Simulation summary

Task: estimate the r2SCAN+rVV10 result for the etch step (*Ge)2(*GeH)Ge(SH) + HF(g) + H2O(g) → (*Ge)2GeF(SH) + *GeH2 + H2O(g) (HF breaking the Ge-Ge dimer bond, with H2O as the proton's relay) on Ge(100)-(2×1) with one SH and one H on each dimer, all SH on the same side of the dimer row (at a site where one Ge atom starts bonded to S at 2.26, Ge at 2.45, Ge at 2.46, Ge at 2.50 Å, 1.28 nm² cell).
Answer: ZPE correction to the activation energy from the adsorbed state -0.06 eV, change in zero-point energy from the separated reactants to the transition state 0.12 eV, zero-point-energy correction to the reactant co-adsorption energy before reaction 0.17 eV and ΔZPE of reaction (separated reactants → separated products) 0.02 eV

Task: estimate the r2SCAN+rVV10 result for the reaction PH2* → PH* + H* (decomposition of an adsorbed fragment; the group's H moves to a surface C atom that is two bonds from its site) at two neighbouring top atoms (C-PH2 and bare C) on diamond(111) that is otherwise H-covered (0.88 nm² cell).
Answer: ZPE correction to the forward activation energy -0.07 eV and zero-point correction to the reaction energy 0.07 eV

Q: What does r2SCAN+rVV10 give for the etch step CF3I(g) → CF3 (on 2 Mg and 1 O) + I (on 2 Mg), with the surface's Mg-O parted (CF3I breaking its C-I bond) on bare (100) surface of MgO (1.41 nm² cell)?
A: The zero-point energy correction to the barrier relative to the adsorbed reactant is -0.04 eV, the vibrational zero-point correction to the saddle-point energy relative to the infinitely separated reactants is -0.03 eV, the ΔZPE for reactant adsorption is 0.01 eV and the zero-point energy correction to the reaction energy relative to the separated reactants is 0.05 eV.

Q: What does r2SCAN+rVV10 give for the reaction Y-O-H* + SiCl4 → Y-O-SiCl3* + HCl (next cycle's ligand exchange; following O-H* + YCp3 → O-Y(C5H5)2* + CpH and then O-Y(C5H5)2* + H2O → O-Y(C5H5)(OH)* + CpH and then O-Y(C5H5)(OH)* + H2O → O-Y(OH)2* + CpH; the grafted Y is bonded to three O and one OH of the surface) on SiO₂(101) (α-cristobalite, 4.9 single silanols/nm²) (1.63 nm² cell) (remark: a surface group had already gained or lost an atom, unlike in the equation; the starting fragment isn't quite the equation's)?
A: The ZPE correction to the activation energy relative to the adsorbed state is -0.05 eV, the ΔE_ZPE of the TS, referenced to infinitely separated reactants is 0.03 eV, the zero-point correction to the adsorption energy of the unreacted molecule is 0.08 eV and the ΔZPE (separated reactants → separated products) is -0.07 eV.

Task: estimate the r2SCAN+rVV10 result for the etch step *NiCl + *Cl → NiCl2(g) (the Ni is an adatom, and takes Cl from the terrace) on Ni(111) with its terrace covered by 4.8 Cl per nm² (0.83 nm² cell) (remark: another form of the site takes a further ligand with no barrier; the saddle may be that of another motion).
Answer: ΔZPE‡ -0.01 eV

Task: estimate the r2SCAN+rVV10 result for the etch step Cl2(g) → Cl (on the site's neighbour Ge) + Cl (on the site's own Si), with the surface's Si-Ge parted (the first reaction of Cl2 near the Si-Si back bond of (*Ge)(*GeH)(*Si)SiH) on (100)-oriented Si₀.₅Ge₀.₅ with a 2×1 surface whose dimer atoms each carry one H (at a site with one Si that starts bonded to H at 1.49, Si at 2.36, Ge at 2.40 and Ge at 2.45 Å, 1.22 nm² cell) (remark: one random arrangement of the alloy).
Answer: zero-point energy correction to the barrier relative to the adsorbed reactant -0.01 eV, vibrational zero-point correction to the saddle-point energy relative to the infinitely separated reactants 0.00 eV, ΔZPE for reactant adsorption 0.01 eV and zero-point energy correction to the reaction energy relative to the separated reactants 0.05 eV

Q: What does r2SCAN+rVV10 give for the etch step (*Si)Si(OH)3 + H2O2(g) → *Si(OH) + Si(OH)4(g) (H2O2 breaking the last Si-Si back bond; once the site has reacted with 2 H2O) on (110)-oriented silicon in which every top surface atom carries one H atom (1.25 nm² cell)?
A: The zero-point energy correction to the barrier relative to the adsorbed reactant is -0.03 eV, the vibrational zero-point correction to the saddle-point energy relative to the infinitely separated reactants is 0.04 eV and the ΔZPE for reactant adsorption is 0.08 eV.

Task: estimate the r2SCAN+rVV10 result for the ligand transfer F* + AlCl(CH3)2 → Cl* + AlF(CH3)2, which hands Cl to the added Al atom (originally bonded to 5 F; already with 1 Cl in place of as many F) on α-AlF3(01-12) with one added AlF3 unit (1.92 nm² cell) (remark: the saddle covers only part of the step).
Answer: ZPE correction to the activation energy from the adsorbed state -0.04 eV and change in zero-point energy from the separated reactants to the transition state -0.02 eV

Q: What does r2SCAN+rVV10 give for the reaction N-H* + N-AlMe(OiPr)* → (N)2Al(OiPr)* + CH4 (later ligand exchange; following N-H* + AlMe2(OiPr) → N-AlMe(OiPr)* + CH4; the grafted Al is bonded to one N and two NH2 of the surface) on β-Si₃N₄(0001) terminated with 6.0 NH₂ and 6.0 NH groups per nm² (1.50 nm² cell) (remark: other bonds change too)?
A: The ZPE correction to the forward activation energy is -0.11 eV and the zero-point correction to ΔE_rxn to the separated products is -0.06 eV.

Task: estimate the r2SCAN+rVV10 result for the etch step *TiI2 + *I → TiI3(g) (the Ti is an adatom, and takes I from the terrace) on Ti(0001) with its terrace covered by 3.4 I per nm² (1.19 nm² cell) (remark: r2SCAN+rVV10's magnetism here may be an artefact; the saddle may be that of another motion).
Answer: ΔZPE‡ -0.01 eV

Task: estimate the r2SCAN+rVV10 result for the reaction SiH3* → SiH2* + H* (decomposition of an adsorbed fragment; the group's H moves to a surface Ga atom that is three or more bonds from its site, and its Si atom bonds to a surface N atom that is two bonds from its site) at two bonded surface atoms (Ga-H and N-SiH3) on otherwise uncovered (101̄0) surface of GaN (1.32 nm² cell).
Answer: zero-point energy difference between transition state and initial state -0.05 eV and ΔZPE of reaction -0.02 eV

Q: What does r2SCAN+rVV10 give for the etch step (*C)3Si• + SF4(g) → (*C)3SiF + SF3(g) (the dangling bond taking F from SF4) on H/4H-SiC(0001) at a coverage of one H on every surface Si site (0.98 nm² cell) (remark: on the hexagonally stacked one of this polytype's two terraces)?
A: The zero-point energy correction to the barrier relative to the adsorbed reactant is -0.05 eV, the vibrational zero-point correction to the saddle-point energy relative to the infinitely separated reactants is -0.05 eV and the ΔZPE for reactant adsorption is 0 eV.

Task: estimate the r2SCAN+rVV10 result for the reaction H* + H* → H2(g) (recombinative desorption) at two bonded surface atoms (Sc-H and N-H) on otherwise clean GaN(10-10) (1.32 nm² cell).
Answer: zero-point energy difference between transition state and initial state -0.07 eV and zero-point vibrational contribution to the energy of reaction to the separated products -0.16 eV